Simulation summary

[PBEsol] orthorhombic ordered Ga0.5Al0.5BN2 [Amm2, #38], +1.6% biaxial strain in the (001) plane: energy relative to the unstrained cell = 5.846 meV/atom, mean in-plane stress, positive in tension = 7.176 GPa
[LAK] rhombohedral InCsBr2 [R-3m, #166], +1.5% biaxial strain in the (0001) plane: energy relative to the unstrained cell = 0.911 meV/atom, mean in-plane stress, positive in tension = 0.242 GPa
[GFN1-xTB (tight binding)] orthorhombic Si7C [Pmm2, #25], -0.8% uniaxial strain along [100]: energy relative to the unstrained cell = 0.558 meV/atom, uniaxial stress, positive in tension = -1.188 GPa
[PBEsol] zinc-blende indium antimonide [F-43m, #216], +2% biaxial strain in the (001) plane: energy relative to the unstrained cell = 4.614 meV/atom, mean in-plane stress, positive in tension = 1.073 GPa
[PBEsol+D3(BJ)] tetragonal Al2GaP3 [I-4m2, #119], +2% biaxial strain in the (001) plane, other dimensions held: energy relative to the unstrained cell = 9.805 meV/atom, mean in-plane stress, positive in tension = 3.774 GPa
[SOGGA] orthorhombic In2RuFeSc2 [Amm2, #38], +1.2% uniaxial strain along [100]: energy relative to the unstrained cell = 1.296 meV/atom, uniaxial stress, positive in tension = 2.035 GPa
[SevenNet-0 (machine-learned potential)] rhombohedral Mo2Ti3Si2C7 [R3m, #160], -2.25% biaxial strain in the (0001) plane, other dimensions held: energy relative to the unstrained cell = 15.36 meV/atom, mean in-plane stress, positive in tension = -9.318 GPa
[r²SCAN] tetragonal ordered Hf0.5Ti0.5O2 [I41md, #109], +3.6% uniaxial strain along [001], other dimensions held: energy relative to the unstrained cell = 21.79 meV/atom, uniaxial stress, positive in tension = 16.14 GPa